crystal	system	method	remark	thermochemical threshold energy at 0 K [eV]
gas-phase dissociative ionization e⁻ + Zr(OMe)3 → Zr(OMe)2 + OCH3⁺ (rearranged) + 2 e⁻	-	CCSD(T)//ωB97X-D3(BJ)	not checked against measurements; a ground state's spin is unsure	12.37
reaction Si(O)H(OH)(g) + e⁻ → Si(O)H⁺(g, rearranged) + OH(g) + 2e⁻	-	r2SCAN-D4//ωB97X-D3(BJ)	not checked against measurements	11.84
gas-phase dissociative electron attachment e⁻ + InMe2(NC4H8) → InMe(NC4H8) + CH3⁻	ligand: pyrrolidino	ωB97M-V//ωB97X-D3(BJ)	not checked against measurements	2.73
dissociative electron attachment to gas-phase HCOF yielding F⁻ and HCO	-	PBE0-D3(BJ)//ωB97X-D3(BJ)	not checked against measurements	1.89
the gas-phase ion-pair formation e⁻ + InCl3(PH3) → InCl2(PH3)⁺ + Cl⁻ + e⁻	-	B2GP-PLYP-D3(BJ)//ωB97X-D3(BJ)	not checked against measurements	7.35
the gas-phase dissociative ionization e⁻ + GaMe2(nPr) → GaMe2⁺ + nPr + 2 e⁻	-	ωB97M-V//ωB97X-D3(BJ)	not checked against measurements	8.94
polar dissociation of an isolated CF3CH2OH molecule to CF2CH2OH⁺ and F⁻ by electron impact	parent molecule: 2,2,2-trifluoroethanol	r2SCAN-D4//ωB97X-D3(BJ)	not checked against measurements	9.88
gas-phase dissociative electron attachment e⁻ + BMe2(NSi2H6) → BMe2⁻ + NSi2H6	-	r2SCAN-D4//ωB97X-D3(BJ)	not checked against measurements	5.52
gas-phase dissociative electron attachment e⁻ + BCl2(NHMe) → BCl(NHMe) + Cl⁻	-	B2GP-PLYP-D3(BJ)//ωB97X-D3(BJ)	not checked against measurements	1.61
neutral loss of NH2 on electron ionization of gaseous MoO(NH2) (products: MoO⁺ + NH2 + 2 e⁻)	-	CCSD(T)//ωB97X-D3(BJ)	not checked against measurements; some of this molecule's thresholds have a large triples correction; a ground state's spin is unsure	11.46
gas-phase dissociative ionization e⁻ + LaCp → La⁺ + Cp + 2 e⁻	-	B2GP-PLYP-D3(BJ)//ωB97X-D3(BJ)	not checked against measurements; a ground state's spin is unsure; an atom's spin-orbit lowering may be too small	9.88
gas-phase dissociative electron attachment e⁻ + GeCl2(SMe2) → GeCl(SMe2) + Cl⁻	-	B2GP-PLYP-D3(BJ)//ωB97X-D3(BJ)	not checked against measurements	0.49
gas-phase dissociative ionization e⁻ + P(tBu) → P + tBu⁺ + 2 e⁻	-	ωB97M-V//ωB97X-D3(BJ)	not checked against measurements	9.05
Cl-loss channel forming HfCl2(NCO)⁻ in DEA to gaseous HfCl3(NCO)	-	PBE0-D3(BJ)//ωB97X-D3(BJ)	not checked against measurements	4.00
neutral loss of C2H4 on electron ionization of gaseous Ru(C2H4)(CO) (products: Ru(CO)⁺ + C2H4 + 2 e⁻)	-	r2SCAN-D4//ωB97X-D3(BJ)	not checked against measurements; a ground state's spin is unsure	9.41
BCl(OH)⁺ + OH⁻ channel in the electron-impact ion-pair dissociation of gas-phase BCl(OH)2	-	CCSD(T)//ωB97X-D3(BJ)	not checked against measurements	11.59
dissociative attachment (e + CrF → Cr + F⁻, gas phase)	-	ωB97M-V//ωB97X-D3(BJ)	not checked against measurements	1.63
gas-phase ion-pair formation e⁻ + NMe2Pr → (CH3)2NCH2CH2⁺ (rearranged) + CH3⁻ + e⁻	parent molecule: N,N-dimethylpropylamine	ωB97M-V//ωB97X-D3(BJ)	not checked against measurements	8.39
reaction MgCl(SH)(g) + e⁻ → MgCl(g) + SH⁺(g) + 2e⁻	-	CCSD(T)//ωB97X-D3(BJ)	not checked against measurements	13.89
gas-phase dissociative ionization e⁻ + ScCl2(NHMe) → ScCl2 + NHMe⁺ (rearranged) + 2 e⁻	-	CCSD(T)//ωB97X-D3(BJ)	not checked against measurements	10.45
neutral loss of OCH3 on electron ionization of gaseous CF3OCH3 (products: CF3⁺ + OCH3 + 2 e⁻)	parent molecule: methyl trifluoromethyl ether	r2SCAN-D4//ωB97X-D3(BJ)	-	13.22
dissociative ionization of gas-phase CF2 by electron impact to give CF⁺ + F + 2e⁻	-	PBE0-D3(BJ)//ωB97X-D3(BJ)	-	14.63
gas-phase dissociative electron attachment e⁻ + AsHMe → AsH⁻ + CH3	-	CCSD(T)//ωB97X-D3(BJ)	not checked against measurements	1.41
gas-phase dissociative ionization e⁻ + WO2(NMe2) → WO2 + NMe2⁺ + 2 e⁻	-	CCSD(T)//ωB97X-D3(BJ)	not checked against measurements; a ground state's spin is unsure; the ion is taken intact, though it has a lower isomer	13.23